O vacancy in the vicinity of the a-InGa3Zn2O8/a-Al2O3 interface, 4.0 Å from interface 1 in a-InGa3Zn2O8, coordinated by 2 Ga and 1 In, EF at the a-InGa3Zn2O8 VBM, chemical potential referenced to O2 molecules | HSE06 (remark: one site in one model; not checked against measurements) | defect formation energy in charge state +1: 1.69 eV | defect formation energy in charge state 0: 3.83 eV
Cl_i in a-In-Ga-O (In:Ga = 2:1), at a site where it relaxes in charge state -1 to a chloride ion with Cl–In bond lengths of 2.61, 2.61 and 2.89 Å, Fermi level at the CBM, relative to ½Cl2 | r2SCAN (remark: a learned potential made the glass; not checked against measurements; one site in one model) | formation energy in charge state -1: -0.22 eV
MoO2(CH3)Cl on the (111) surface of molybdenum | rev-vdW-DF2 (remark: this method missed its lab check; some starts fell apart, so it may be short-lived) | reaction energy of formation from solid molybdenum and the gases CH4, HCl, H2O and H2: -4.84 eV
fluorine incorporated in place of oxygen in an amorphous oxide of In, Ga and Zn in the atomic ratio 2:1:2, EF at the CB minimum, chemical potentials set to half the F2 and O2 energies, oxygen site previously 1.80 Å from Ga, 1.96 Å from Zn and 2.10 Å from In | r2SCAN (remark: a learned potential made the glass; not checked against measurements; one site in one model) | formation energy in charge state +1: -0.76 eV
molecular H2 at an interstitial site in a-Ga-Zn-O (Ga:Zn atomic ratio 5:1), EF at the conduction band minimum, H2 gas reservoir, average for sites adjoining voids | HSE06 (relaxed in HSE06) (remark: a learned potential made the glass; not checked against measurements) | energy of formation at charge 0 with H2 remaining intact: 0.30 eV
F_O in a-InGaZnO4, EF at the CB minimum, chemical potentials set to half the F2 and O2 energies, oxygen site previously 1.89 Å from Ga, 1.95 Å from Zn and 2.12 Å from In | r2SCAN (remark: a learned potential made the glass; not checked against measurements; one site in one model) | formation energy in charge state +1: -1.08 eV | formation energy in charge state -1: 1.84 eV
SiH2OH on the (10-11) surface of ruthenium | optB88-vdW//rev-vdW-DF2 (remark: the same calculation in rev-vdW-DF2 missed its lab check; some starts fell apart, so it may be short-lived) | ΔEf (vs. H2O(g), SiH4(g), H2(g)): -3.24 eV
Cu_ad on fcc Cu(210), ideal bulk-truncated surface | RPBE (remark: not checked against measurements; this ideal face wouldn't be stable in equilibrium) | bulk-referenced formation energy: -0.01 eV
B2 adsorbed on Ir(211) | optB88-vdW//rev-vdW-DF2 (remark: the same calculation in rev-vdW-DF2 missed its lab check) | formation energy relative to BH3(g) and H2(g): -2.89 eV
ring-C6 adsorbed on Al/Rh-terminated RhAl(110), ring-C6: a ring of bare carbon atoms | RPBE//rev-vdW-DF2 (remark: the same calculation in rev-vdW-DF2 missed its lab check) | formation energy relative to CH4(g) and H2(g): 14.76 eV
N_O in a-Ga2O3, O site originally coordinated by three Ga at 1.86, 1.89 and 1.96 Å, Fermi level at the CBM, relative to ½N2 and ½O2 | DD-PBE0 (remark: a learned potential made the glass; not checked against measurements, and a related check on crystals missed; one site in one model) | formation energy in charge state +1: 7.04 eV | formation energy in charge state -1: 2.38 eV
peroxo species hosting self-trapped holes (charge state +2) in amorphous In-Ga-Zn-O (cation composition 3:1:2), on atoms within a few Å of an O site at the top of the valence band, originally bonded to Zn at 1.93 Å, Zn at 1.95 Å, Zn at 2.12 Å, In at 2.22 Å, Fermi level at the conduction band minimum, against the perfect film | r2SCAN (remark: a learned potential made the glass; not checked against measurements, and a related check on crystals missed; one site in one model; the holes would rather be in the valence band) | formation energy in charge state +2: 2.44 eV
Rh(cyclo[CCHCHCHCH])(CO)2 adsorbed on Rh(111) precovered with 5.7 CO per nm², lateral cell area: 1.57 nm² | rev-vdW-DF2 (remark: this method missed its lab check on clean surfaces) | E_f (vs. Rh(s), CH4(g), H2O(g), H2(g)): 6.87 eV
SiC adsorbed on Si-terminated tetragonal MoSi2(112) | rev-vdW-DF2 (remark: this method missed its lab check; the surface itself rearranges) | ΔEf (vs. CH4(g), SiH4(g), H2(g)): 1.32 eV
O vacancy in the vicinity of the a-In3GaZn2O8/a-HfO2 interface, a-In3GaZn2O8 side, 6.4 Å from interface 1, local coordination 1 Ga + 2 In + 1 Zn, Fermi level at the valence band maximum of a-In3GaZn2O8, O2 molecule reference | HSE06 (remark: one site in one model; not checked against measurements) | defect formation energy in charge state 0: 3.45 eV
fluorine incorporated in place of oxygen in an amorphous oxide of In, Ga and Zn in the atomic ratio 10:1:1, EF at the CB minimum, chemical potentials set to half the F2 and O2 energies, oxygen site previously 1.83 Å from Ga, 1.94 Å from Zn and 2.13 Å from In | DD-PBE0 (remark: a learned potential made the glass; not checked against measurements; one site in one model; may include the glass's own relaxation) | formation energy in charge state +1: -1.45 eV
Al(CH3CH(CH2)CH3)F adsorbed on Al-terminated γ-TiAl(110) | rev-vdW-DF2 (remark: this method missed its lab check) | E_f (vs. Al(s), CH4(g), HF(g), H2(g)): -0.27 eV
O_i in a-In-Zn-O (In:Zn = 1:3), at a site where it rests at charge 0 as a peroxide ion, with O bonded to Zn at 1.94 Å, Zn at 2.08 Å, Zn at 2.15 Å, and O bonded to Zn at 1.99 Å, Zn at 2.14 Å, Zn at 2.29 Å, Fermi level at the conduction band minimum, against ½O2 | HISS (remark: a learned potential made the glass; not checked against measurements, and a related check on crystals missed; one site in one model) | formation energy in charge state 0: 0.68 eV
amorphous indium zinc oxide (1:5 In:Zn) with one O replaced by N, fourfold oxygen site, Zn–O bonds of 1.94, 1.94, 2.03 and 2.14 Å before substitution, εF at the CBM, ½N2 and ½O2 as references | HSE06 (remark: a learned potential made the glass; not checked against measurements, and a related check on crystals missed; one site in one model) | formation energy in charge state +1: 5.71 eV | formation energy in charge state -1: 4.45 eV
SiClCH2CHCH2 on the Si-terminated (111) surface of CoSi2 | r²SCAN+rVV10//rev-vdW-DF2 (remark: the same calculation in rev-vdW-DF2 missed its lab check) | formation energy referenced to gas-phase CH4, SiH4, HCl and H2: 0.89 eV
O interstitial in 2:3:1 (In:Ga:Zn) amorphous In-Ga-Zn oxide, at a site where it rests at charge 0 as a peroxide ion, with O bonded to Ga at 1.94 Å, In at 2.25 Å, Ga at 2.29 Å, and O bonded to In at 2.21 Å, In at 2.35 Å, Fermi level at the conduction band minimum, against ½O2 | HSE06 (relaxed in HSE06) (remark: a learned potential made the glass; not checked against measurements, and a related check on crystals missed; one site in one model) | formation energy in charge state -2: -0.99 eV
ZrB2 in P6/mmm, no. 191, V(Zr)^{0} center | optB86b-vdW on r²SCAN geometries (remark: not checked against measurements; may not be converged with the cell's size) | formation energy relative to bulk Zr: 5.39 eV
F_i in a-In-Zn-O (In:Zn = 5:1), fluoride when the charge is -1, F bridging In, Zn and Zn at 2.17, 2.27 and 2.35 Å respectively, Fermi level at the CB minimum, chemical potential set by ½F2 | HSE06 (relaxed in HSE06) (remark: a learned potential made the glass; not checked against measurements; one site in one model) | formation energy in charge state -1: -2.47 eV
Ti(HI)NI2 adsorbed on N/Ti-terminated TiN(100) | rev-vdW-DF2 (remark: this method missed its lab check; a bond is so stretched that an adsorbate may be little more than its pieces) | E_f (vs. Ti(s), HI(g), NH3(g), H2(g)): -5.08 eV